Computed values

compound  case  theory  remark  result
bare RuAl(110)  surface Ru atom (bonded to H, 6 Al and 4 Ru, and to Si of the adsorbate; 0.1 Å above the adsorbate-free surface's top heavy atom; one of 2 alike) beside reacted SiH2Cl2 (split into ClSi (on Ru), 2 × H (on Ru) and Cl (on Al and Ru)), coverage 1.00 per nm²  r2SCAN+rVV10  other products may be lower  bond length Ru-H 1.76 Å; shortest bond length Ru-Al 2.57 Å; longest bond length Ru-Al 2.67 Å; shortest bond length Ru-Ru 2.96 Å; longest bond length Ru-Ru 3.06 Å; bond length Ru-Si (to the adsorbate) 2.25 Å
bare Ru(0001) surface  surface Ru atom (bonded to H and 9 Ru, and to 2 C of the adsorbate; 0.1 Å above the adsorbate-free surface's top heavy atom) beside intact adsorbed acetylacetone (enol), coverage 0.99 per nm²  r2SCAN+rVV10  -  bond length Ru-H 1.84 Å; shortest bond length Ru-Ru 2.63 Å; longest bond length Ru-Ru 2.79 Å; shortest bond length Ru-C (to the adsorbate) 2.46 Å; longest bond length Ru-C (to the adsorbate) 2.51 Å